According to PBE0, Na_{Ti} in columbite titania (on 1 of 8 sublattice sites) has a theoretical energy gap between occupied and unoccupied states of 2.644 eV, a net spin magnetization integrated over the cell of 3 μ_B and a maximum local spin moment of 0.707 μ_B.

According to HSE06+D3(BJ), Sb_{Zr} in hexagonal zirconium(IV) sulfide (space group P6_3mc, #186) (on 1 of 8 sublattice sites) has a theoretical energy gap between occupied and unoccupied states of 0.000 eV.

At the vdW-DF2 level, a neutral P vacancy (next to 4 Ga) in Ga3AlP3Sb (space group R3m) (32-atom cell) (remark: doubtful: the moment doesn't fit the electron count, so bands are partly filled on this k-mesh) shows a theoretical energy gap between occupied and unoccupied states of 0.000 eV.

According to PBEsol, neutral Zn_{Sc} (site 3 of 3) in tetragonal Sc6ZnGeN8 (space group P-42m, #111) (32-site supercell) has a theoretical energy gap between occupied and unoccupied states of 0.000 eV.

According to PBEsol, Sn substituting for Sb (site 5 of 5) in Ga5AlPSb5 (space group P1) (1 in 10) has a theoretical energy gap between occupied and unoccupied states of 0.000 eV.

According to HSE06, Pb_{In} in tetragonal AgCd2InS4 (space group I-42m, #121) (on 1 of 5 sublattice sites) has a theoretical energy gap between occupied and unoccupied states of 0.414 eV and a maximum local spin moment of 0.162 μ_B.

At the vdW-DF-cx level, B2 ScIr (space group Pm-3m) shows a theoretical energy gap between occupied and unoccupied states of 0.000 eV.

According to r2SCAN, neutral Va_{In} (site 5 of 5) in triclinic In5AlPSb5 (space group P1, #1) (36-site supercell) has a theoretical energy gap between occupied and unoccupied states of 0.000 eV.

According to DD-RSH-CAM, W_{V} in monoclinic calcium metavanadate (space group C2/c, #15) (on 1 of 8 sublattice sites) has a theoretical energy gap between occupied and unoccupied states of 5.469 eV, a net spin magnetization integrated over the cell of 1 μ_B and a maximum local spin moment of 0.800 μ_B.

At the HSE06 level, In_{Hg} (site 1 of 5) in monoclinic Mg2Hg5Te7 (space group Cm, #8) (on 1 of 15 sublattice sites) shows a theoretical energy gap between occupied and unoccupied states of 0.000 eV.

At the r2SCAN level, Zn_{Si} in orthorhombic ZrPdSi (space group Pnma, #62) (25% Zn doping) shows a theoretical energy gap between occupied and unoccupied states of 0.000 eV.

At the HISS level, Ir_{Hf} in tetragonal strontium hafnate (space group I4/mcm, #140) (on 1 of 8 sublattice sites) shows a theoretical energy gap between occupied and unoccupied states of 2.640 eV, a net spin magnetization integrated over the cell of 1 μ_B and a maximum local spin moment of 0.625 μ_B.

At the HSE06 level, Al_{Ge} in stannite copper cadmium germanium selenide (on 1 of 4 sublattice sites) shows a theoretical energy gap between occupied and unoccupied states of 0.000 eV.

According to PBEsol, Sb_{As} (site 3 of 5) in orthorhombic In4Ga2PAs5 (space group Pmm2, #25) (on 1 of 10 sublattice sites) has a theoretical energy gap between occupied and unoccupied states of 0.000 eV.

At the HSE06 level, Si_{In} (site 1 of 8) in monoclinic In4P3As (space group Pm, #6) (on 1 of 16 sublattice sites) shows a theoretical energy gap between occupied and unoccupied states of 0.000 eV.

According to MS0, neutral Va_{Te} in tetragonal titanium monotelluride (space group I4_1md, #109) (36-site supercell) has a theoretical energy gap between occupied and unoccupied states of 0.000 eV.